At the PBE+D3 level, InAuO [Cmme] shows an average DOS within approximately ±0.2 eV of the Fermi level of 0.074 states/eV per atom.

According to WC, Ti2Nb3CN4 [Immm] has an average DOS within approximately ±0.2 eV of the Fermi level of 0.422 states/eV per atom.

At the SCAN level, CoBC [P-6m2] (at 1.5 GPa) shows an average DOS within approximately ±0.2 eV of the Fermi level of 0.326 states/eV per atom, a ⟨v_F⟩ of 3.463 10⁵ m/s, a spin polarization near the Fermi level of -74.15 % and a maximum spin magnetic moment on a single atom of 1.761 μB.

According to DFT-r2SCAN, SrCo2Ge2 [I4/mmm] has an average DOS within approximately ±0.2 eV of the Fermi level of 0.364 states/eV per atom.